Calculated properties

r2SCAN predicts that monoclinic Pt2PdNi2 (No. 12) has a formation enthalpy of -0.06 eV per atom. r2SCAN gives In8GaSn6 (R-3) a L* (CIELAB colour) of 93, a CIE a* of 0.00, a b* of 0.00 and a chroma (C*_ab) of 0.00. r2SCAN predicts that tetragonal PuInOS2 (No. 129) has a magnetic moment at the Pu site of 4.10 μ_B and a magnetic moment at the O site of -0.05 μ_B. r2SCAN gives cubic Al2Th (No. 227) an elastic tensor component C11 of 187 GPa, an elastic tensor component C12 of 34.9 GPa and an elastic tensor component C44 of 48.6 GPa. r2SCAN predicts that rhombohedral Ni3CoY2 (No. 166) has a largest spin magnetic moment in an atom-centered sphere of 1.42 μ_B. r2SCAN gives KPbCo2Br8 (R-3) an average spin moment per Co atom including induced moments of 3.5 μ_B. r2SCAN+rVV10 predicts that Th4GeAsTe2 (P2/m) has a wavelength of the dip in reflectivity of 620 nm and a reflectivity at the dip wavelength of 21 %. r2SCAN predicts that TaNbVRu (F-43m) has a volume-normalized absorption cross section of a small nanosphere in water (400–700 nm) of 9.6 μm²/μm³ and a volume-normalized absorption cross section of a small nanosphere in water (700–1350 nm) of 3.3 μm²/μm³. r2SCAN predicts that CoSn-type PbRh has a calculated band gap of 0.00 eV. r2SCAN+rVV10 gives trigonal La2NF2 (No. 164) an elastic tensor component C11 of 172 GPa, an elastic tensor component C12 of 92.9 GPa, an elastic tensor component C13 of 75.6 GPa, an elastic tensor component C33 of 171 GPa, an elastic tensor component C44 of 58.3 GPa and an elastic tensor component C14 of -3.3 GPa. r2SCAN+rVV10 predicts that hexagonal BiNa3 (No. 194) has an electric field gradient (EFG) V_zz at bismuth nuclei of 5.90 ×10²¹ V/m², a (V_xx − V_yy)/V_zz at the Bi site of 0.00, an unsigned quadrupole coupling constant (QCC) of Bi of 60.3 MHz and a position of the highest-frequency peak in the bismuth NQR spectrum of 10.0 MHz. r2SCAN gives hexagonal Hf2Se (No. 194) a bulk modulus B of 124 GPa. r2SCAN+U predicts that tetragonal TaTiO4 (No. 109) has an E(VB) − E(VB−1) in the spin channel of the valence-band maximum of 0.04 eV. r2SCAN predicts that orthorhombic Ga3Pd2Ba3 (No. 63) has a Bader volume averaged over Ba sites of 29.5 Å³, a Bader volume averaged over Pd sites of 26.5 Å³ and a Bader volume averaged over Ga sites of 26.8 Å³. r2SCAN gives trigonal Hf2Sc7 (No. 162) a calculated band gap of 0.00 eV. r2SCAN gives hexagonal Ru19Ho5P12 (No. 189) a PDOS(E_F) of holmium 5d orbitals per eV per atom of Ho of 0.35, a PDOS(E_F) of ruthenium 4d orbitals per eV per atom of Ru of 0.56 and a PDOS(E_F) of phosphorus 3p orbitals per eV per atom of P of 0.12. r2SCAN gives monoclinic Hf2MnTl2S6 (No. 12) an electric field gradient (EFG) V_zz at thallium nuclei of -9.97 ×10²¹ V/m², a (V_xx − V_yy)/V_zz at the Tl site of 0.17, an electric field gradient (EFG) V_zz at manganese nuclei of -1.12 ×10²¹ V/m², a (V_xx − V_yy)/V_zz at the Mn site of 0.58, an unsigned quadrupole coupling constant (QCC) of Mn of 8.90 MHz and a position of the highest-frequency peak in the manganese NQR spectrum of 2.52 MHz. r2SCAN gives La3Zn4In4 (Immm) a magnetic polarization J of 0.026 T and a spin polarization ratio at the Fermi level of -17 %. r2SCAN predicts that tetragonal Au5AgSb (No. 123) (remark: metallic, and in good metals electrons carry most of the heat) has a bulk modulus divided by modulus of rigidity of 6.03, a longitudinal wave velocity of 3.05 km/s, a sound velocity v_T (shear mode) of 1.12 km/s, an average sound velocity of 1.28 km/s, a Θ_D of 141 K and a κ_L,min of 0.41 W/(m·K). r2SCAN gives orthorhombic HgNa2GeO4 (No. 31) a formation enthalpy of -1.53 eV per atom. r2SCAN predicts that tetragonal Al2Pt2Ni2MnTi (No. 115) has a calculated density of 10.1 g/cc. r2SCAN+rVV10 gives La2YSb3 (Immm) a L* (CIELAB colour) of 68, a CIE a* of 0.00, a b* of 0.00 and a chroma (C*_ab) of 1. r2SCAN+U gives CrTi2O5 (P-1) a number of electrons in occupied 3d states per Cr atom of 4.1, a mean energy of the filled chromium 3d states measured from the valence band edge of -3.91 eV, a number of electrons in occupied 3d states per Ti atom of 2.0, a mean energy of the filled titanium 3d states measured from the valence band edge of -4.68 eV, a number of electrons in occupied 2p states per O atom of 5.0 and a mean energy of the filled oxygen 2p states measured from the valence band edge of -5.18 eV. r2SCAN gives CaLa2Cu3 (P4/mmm) a mean Bader charge on calcium atoms of 1.30 e, a mean Bader charge on lanthanum atoms of 1.19 e and a mean Bader charge on copper atoms of -1.23 e. r2SCAN gives orthorhombic Ga3RhScY2Si2 (No. 38) a reflectivity at 450 nm of 53 %, a reflectivity at 550 nm of 47 %, a reflectivity at 633 nm of 51 % and a reflectivity at 650 nm of 52 %. r2SCAN predicts that orthorhombic PuAc2LiS5 (No. 36) has a calculated band gap of 0.63 eV. r2SCAN+rVV10 predicts that orthorhombic Bi2In2Sr (No. 63) has a wavelength of the dip in reflectivity of 650 nm and a reflectivity at the dip wavelength of 60 %. r2SCAN predicts that monoclinic Ga3NiZr2 (No. 8) has a bulk modulus B of 133 GPa. r2SCAN predicts that Ca2ScPt3Ge4 (P-4m2) has a bulk modulus B of 104 GPa. r2SCAN+rVV10 gives triclinic C12H10CuN6O3 (No. 2) a formation enthalpy of -0.14 eV per atom. r2SCAN gives orthorhombic MgCuCsF6 (No. 74) a formation enthalpy of -2.78 eV per atom. r2SCAN predicts that monoclinic Y3GeOS (No. 11) has an interband ε_2 averaged over 800–2500 nm of 12.